rhombohedral perovskite LaAlO3, Si_O by r²SCAN -> distance from the Si atom to its nearest neighbour, O (charge +6) 1.61 Å, displacement of the Si atom from the lattice site (charge +6) 2.21 Å, distance from the Si atom to its nearest neighbour, O (charge +4) 1.82 Å, displacement of the Si atom from the lattice site (charge +4) 0.83 Å, distance from the Si atom to its nearest neighbour, O (charge +3) 1.69 Å, displacement of the Si atom from the lattice site (charge +3) 0.70 Å
MgAl2O4 spinel (#227), Si_Al by HSE06 (remark: this charge state isn't settled) -> distance from the Si atom to its nearest neighbour, O (charge +1) 1.81 Å, displacement of the Si atom from the lattice site (charge +1) 0.00 Å, distance from the Si atom to its nearest neighbour, O (charge -1) 1.83 Å, displacement of the Si atom from the lattice site (charge -1) 0.04 Å